{"formula": "Sr2NiTeO6", "sg": "Fm-3m, cubic", "xc": "r²SCAN+U", "density [g/cc]": 6.12, "lab value": "Sr2NiTeO6 (monoclinic distorted perovskite, C2/m): density 6.15 g/cm³ (X-ray density, X-ray diffraction)"}
{"formula": "Zr8Fe4B (zirconium iron boride)", "sg": "Fd-3m, cubic", "xc": "PBEsol", "density [g/cc]": 7.25, "density of states at the Fermi level [per eV per atom]": 0.93}
{"formula": "BaCd2Sb2 (barium cadmium antimonide)", "sg": "I4/mmm, tetragonal", "xc": "HSEsol", "density [g/cc]": 6.72}
{"formula": "GdMn2GeSi", "sg": "I4mm, tetragonal", "xc": "r²SCAN", "density [g/cc]": 6.92, "E_compound − E_competing phases [meV atom⁻¹]": 2, "E_coh per atom [eV/atom]": 4.40, "density of states at the Fermi level [per eV per atom]": 0.66}
{"formula": "intermetallic Zr6RhPd2", "sg": "I4/mcm, tetragonal", "xc": "r²SCAN", "density [g/cc]": 7.96, "E_compound − E_competing phases [meV atom⁻¹]": 14, "E_coh per atom [eV/atom]": 5.82, "density of states at the Fermi level [per eV per atom]": 1.13}
{"formula": "Li3BO3", "sg": "Cc", "xc": "r²SCAN", "density [g/cc]": 2.13, "E_compound − E_competing phases [meV atom⁻¹]": 42, "E_coh per atom [eV/atom]": 5.16}
{"formula": "ordered Rb0.5Na0.5FeO2", "sg": "Pc, monoclinic", "xc": "r²SCAN", "density [g/cc]": 3.84, "E_compound − E_competing phases [meV atom⁻¹]": 42, "E_coh per atom [eV/atom]": 4.56}
{"formula": "MnThSe3 (manganese thorium selenide)", "sg": "Cmcm, orthorhombic", "xc": "r²SCAN", "density [g/cc]": 7.17, "E_compound − E_competing phases [meV atom⁻¹]": 7, "E_coh per atom [eV/atom]": 4.94}
{"formula": "LuHf2Ir3Sn3", "sg": "Imm2", "xc": "r²SCAN", "density [g/cc]": 12.47, "E_compound − E_competing phases [meV atom⁻¹]": 45, "E_coh per atom [eV/atom]": 6.14, "density of states at the Fermi level [per eV per atom]": 1.15}
{"formula": "Mn3FeGaS6 (manganese iron gallium sulfide)", "sg": "P3m1, trigonal", "xc": "r²SCAN", "density [g/cc]": 3.77, "E_compound − E_competing phases [meV atom⁻¹]": 33, "E_coh per atom [eV/atom]": 4.07}
{"formula": "MnF", "sg": "Pnma", "xc": "PBE", "density [g/cc]": 3.88, "E_compound − E_competing phases [meV atom⁻¹]": 444, "E_coh per atom [eV/atom]": 3.84}
{"formula": "Lu2CuSe3Br", "sg": "P3m1, trigonal", "xc": "r²SCAN+rVV10", "density [g/cc]": 7.02, "E_compound − E_competing phases [meV atom⁻¹]": 66, "E_coh per atom [eV/atom]": 4.88}
{"formula": "NaMn2F6 (sodium manganese fluoride)", "sg": "C2, monoclinic", "xc": "r²SCAN+U", "density [g/cc]": 3.67, "E_compound − E_competing phases [meV atom⁻¹]": 47}
{"formula": "Na2FeO3 (sodium iron oxide)", "sg": "Cmc2_1, orthorhombic", "xc": "r²SCAN", "density [g/cc]": 2.98, "E_compound − E_competing phases [meV atom⁻¹]": 56, "E_coh per atom [eV/atom]": 4.18}
{"formula": "Ba2SrTeO6", "sg": "R-3, rhombohedral", "xc": "r²SCAN", "density [g/cc]": 6.12, "E_coh per atom [eV/atom]": 5.08}
{"formula": "NaLu(SO4)2", "sg": "P2_1/m, monoclinic", "xc": "r²SCAN", "density [g/cc]": 4.34, "E_compound − E_competing phases [meV atom⁻¹]": -19, "E_coh per atom [eV/atom]": 5.02}